Computed values

r²SCAN on r²SCAN+rVV10 geometries run on bare (0001)-oriented cobalt surface, surface Co atom (bonded to 9 Co, and to Cl and Hf of the adsorbate; 0.1 Å above the adsorbate-free surface's top heavy atom; one of 2 alike) beside intact adsorbed HfCp2Cl2, coverage 1.19 per nm² finished: initial-state Bader charge of Co (no core hole) = -0.05 e, Bader charge on Co in the core-hole state, including the charge of the hole = -0.13 e, ground-state local spin moment of Co = 1.79 μB, Co atomic spin moment (core-hole state) = 0.43 μB
PBEsol on HSE06 geometries run on alpha-Al₂O₃, molybdenum-on-aluminum substitution (MoAl), charge +1, spin 1, about C1 symmetry, nucleus: Al with 6 O at 1.85 to 1.97 Å, 3.27 Å from the atom with the most spin finished: ²⁷Al quadrupolar coupling constant = 1.48 MHz, integrated spin magnetization in the atom's Voronoi volume = 0.005 electrons
optB88-vdW//rev-vdW-DF2 run on the reaction CH3OH* → CH3* + OH* on Ir(111) precovered with 1.9 (Cp) per nm², 1.61 nm² cell (remark: the same calculation in rev-vdW-DF2 missed its lab check on clean surfaces' barriers; the layer has a lower arrangement that the search missed) finished: barrier height from the adsorbed reactant to the transition state = 1.86 eV, activation barrier for the back reaction starting from separately adsorbed products = 2.05 eV, transition-state energy referenced to the vapor-phase reactant = 1.23 eV
r²SCAN+rVV10 on rescaled r²SCAN geometries run on Ag (#225), chlorine interstitial (Clᵢ), under 1 bar each of HCl and H2, if no compound forms (remark: not checked against measurements) finished: log₁₀ ceq (dissolved Cl atoms per host atom, T = 100 °C) = -45.5, log₁₀ ceq (dissolved Cl atoms per host atom, T = 400 °C) = -27.4, log₁₀ ceq (dissolved Cl atoms per host atom, T = 800 °C) = -18.9
HSE06 on r²SCAN geometries run on amorphous Ga₂O₃, Ga atom (bonded to 4 O; 3.27 Å from the defect) at an O vacancy holding one H (charge +1; as H on metal; the missing O was bonded to 3 Ga; nearest metals Ga at 1.6 Å, Ga at 2.8 Å, Ga at 3.0 Å, Ga at 3.1 Å and Ga at 3.3 Å) (remark: such values missed their lab check; a learned potential made the glass) finished: ⁷¹Ga quadrupolar coupling constant C_Q = 13.4 MHz
rev-vdW-DF2 run on amorphous InGaZnO4 with 6.9 OH per nm², band of the bend of OH bonded to Ga (the lower in wavenumber of 2 such; one mode per cell), 1.2 nm² cell (remark: not checked against measurements; one small patch, and a learned potential made the glass) finished: IR intensity per cell from the dynamic dipole normal to the surface = 8.5 km/mol
HSE06 on r²SCAN+rVV10 geometries run on isolated slab with 6 metal-atom layers built from bulk ferroelectric Pca21 HfO₂ in the (001) orientation, polar axis c, 1×2 cell, with 1 × (F⁻ added on the positive face and O replaced by F on the negative face) per 52 Å² cell (remark: not checked against measurements) finished: electron potential energy in vacuum outside the positive polar surface minus that outside the negative one = 0.51 eV
LAK on r²SCAN geometries run on amorphous Ga-Zn-O with Ga:Zn = 2:1, Zn atom (bonded to 4 O; 3.13 Å from the defect) at interstitial H (charge -1; as a hydroxyl; nearest metals Ga at 2.4 Å, Ga at 2.6 Å, Ga at 2.9 Å, Zn at 3.0 Å and Ga at 3.1 Å) (remark: such values missed their lab check; a learned potential made the glass; metals trap two of the electrons) finished: ⁶⁷Zn NQCC (C_Q) = 36.2 MHz
r²SCAN molecular dynamics run on p(2×2)-reconstructed Si(100) (initially bare, buckled dimers) after an uptake of 10.2 Cl atoms nm⁻², one impact of a neutral 15 eV Ar atom, incident along the normal, on a line that passes 1.55 Å from Cl 0.7 Å below the top and 1.81 Å from Cl 1.9 Å below the top, slab at 0 K, depths below the host's highest atom, negative above it (remark: the total energy wasn't well conserved; one trajectory, not a mean) finished: projectile's kinetic energy 43.7 fs into the simulation = 7.50 eV, projectile's kinetic energy 55.7 fs into the simulation = 4.58 eV, projectile's kinetic energy 138.7 fs into the simulation = 0.54 eV, projectile's kinetic energy 297.7 fs into the simulation = 0.25 eV, projectile's kinetic energy 423.7 fs into the simulation = 0.49 eV, projectile's kinetic energy 555.7 fs into the simulation = 0.84 eV
r²SCAN+rVV10 run on initially bare Ru(10-10), after adsorbing 2.2 Br per nm², reaction 1/2 Br2(g) → Br(surface), 0.92 nm² cell (remark: this method missed its lab check; its electronic state is in doubt; r2SCAN+rVV10's magnetism here may be an artefact) finished: mean reaction energy between zero coverage and this coverage = -2.72 eV, mean differential reaction energy over the coverage step from 1.1 per nm² to this coverage = -2.75 eV
RPBE run on Nb segregant at the Ti-terminated Ir(111)/TiN(111) coincidence interface, one solute atom per 1.02 nm², matched at 16:13 surface cells, rotated by 13.9°, TiN strained by 0.8% and 0.8% (remark: the same calculation in r2SCAN missed its lab check; an idealized interface, with no sites tried inside the TiN; the conductor would break within itself first) finished: ΔW_sep per solute atom (Rice-Wang), solute on the Ir fracture surface, negative for embrittlement = -0.42 eV
DD-r²SCAN run on 4H-SiC (P63mc), C on Si's site next to Si on C's site, in its lowest form at each charge (remark: not checked against measurements) finished: lowest eigenvalue of the elastic dipole tensor in charge state 0 (positive for lattice expansion) = 6.5 eV, median of the three elastic dipole tensor eigenvalues for the defect with charge 0 (positive when the crystal tends to expand) = 7.0 eV, P1 in the 0 charge state (elastic dipole principal values ordered P1 ≥ P2 ≥ P3, positive for dilatation of the crystal) = 7.6 eV